At the PBE level, AgZr2 [Cmmm, no. 65] shows a mean density of states in a window of roughly ±0.4 eV centred on E_F of 1.378 states/eV per atom and a total energy with respect to the I4/mmm-ordered phase of 161.8 meV/atom.
At the SevenNet-0 (machine-learned potential) level, Nb3Ru4Ti [P4/mmm, no. 123] (remark: without LO-TO splitting) shows a top zone-centre optical mode of 201 cm^-1.
According to PBE, H3MgTl [Pm-3m, no. 221] (+3% biaxial strain parallel to (110)) (remark: without LO-TO splitting) has a top zone-centre optical mode of 1071 cm^-1.
At the LDA level, Ge5Si [P2/m, no. 10] (remark: doubtful: it includes the strain energy of another functional's geometry) shows an E_f of 0.0 eV per atom.
According to PBE+D3(BJ), Al4As7Ga3 [R3m, no. 160] (R3m-type order, 14% pairs of dissimilar atoms) (remark: doubtful: it includes the strain energy of another functional's geometry) has an E_rel (reference: R3m ordering, 29% unlike pairs) of -0.832 meV/atom.
At the r2SCAN level, K2NbO6Ta [R3m, no. 160] (+1.5% biaxial strain parallel to (0001)) shows a computed band-gap energy of 2.8 eV. In the lab, unstrained KTa0.5Nb0.5O3 (alloy) shows a band gap of 3.6 eV.
At the PBEsol level, As3GaIn2 [P3m1, no. 156] shows a mass per unit volume of 5.489 g cm⁻³, a mean nearest-neighbour distance of 2.544 Å, an a of 4.210 Å, a cell parameter along the c axis of 20.66 Å and an average In-site bond length (4 nearest neighbors) of 2.613 Å.
At the SevenNet-0 (machine-learned potential) level, CdMgO4Zn2 [R3m, no. 160] (-0.75% biaxial strain parallel to (0001)) shows a V/N of 13 Å3/atom.
At the PBE level, CeLa3O4 [Amm2, no. 38] (P = 15 GPa) shows a magnetic moment per atom of 0.6 μB/atom.
According to PBE, rutile HfO2 has an elastic stiffness constant C44 of 100.8 GPa.
At the r2SCAN level, hexagonal perovskite Cl3NiRb (-1.5% biaxial strain parallel to (0001)) (remark: doubtful) shows a CBM effective mass of 4.81 m₀.
According to revTPSS, GaNaO2 [P4/mmm, no. 123] (remark: doubtful: it includes the strain energy of another functional's geometry) has an E_f of -1.4 eV per atom.